- W3Pt3C2 (P-6m2), no spin: DFT (r2SCAN) average volume per atom 13.0 A^3/atom
- (010) Pd16B3 surface (#15): DFT (r2SCAN) (remark: on (010), C nearest to Pd, O to B) energy barrier for dissociating gaseous CO2 on the surface (r²SCAN) 0.72 eV
- Cu2MgGeSe4 (Pmn21): r2SCAN+rVV10 net magnetic moment μ 0.00 Bohr magnetons per atom
- (101) KSrCaNF2 surface (#11): DFT (r2SCAN) VBM depth below vacuum 2.15 eV
- (11-20) Mg2HgSe2 surface (#158): r2SCAN+rVV10 surface energy 0.38 J m⁻²
- Hf3GeO8 (#215): hybrid DFT (HSE06) calculated minimum direct band gap 6.15 eV, calculated E_g (with SOC) 6.13 eV
- (112) PaPdGa4Sn surface (#123): RPBE CO adsorption energy (RPBE) -0.86 eV
- (021) Tb4Zr2N5 surface (#12): DFT (r2SCAN) work function 2.81 eV